Simulation summary

B8Hf3O24SiSr4 in R-3; r²SCAN; atomic volume: 12 Å³/atom
hafnium triselenide in P2_1/m; rev-vdW-DF2; atomic volume: 23 Å³/atom
thulium bismuth oxide (Tm2BiO2) in I4/mmm; r²SCAN; atomic volume: 19 Å³/atom
MgO6SiTe in P4_2nm; r²SCAN; atomic volume: 10 Å³/atom
cadmium zinc sulfide (Cd3ZnS4) in I-42m; r²SCAN+rVV10; atomic volume: 23 Å³/atom
intermetallic KBeZn12 in Fm-3c; MS2; atomic volume: 15 Å³/atom
gold niobium telluride (Au3NbTe4) in P2; r²SCAN+rVV10; atomic volume: 31 Å³/atom
intermetallic NbV2 in Fd-3m; PBEsol; atomic volume: 15 Å³/atom
Sn4Si2Se3S5 in P1; r²SCAN+rVV10; atomic volume: 25 Å³/atom
intermetallic InBi2 in P-3m1; LDA; atomic volume: 30 Å³/atom
mercury zinc selenide (HgZn2Se3) in I-4m2; r²SCAN+rVV10; atomic volume: 24 Å³/atom
BO4V in I-4; r²SCAN; atomic volume: 14 Å³/atom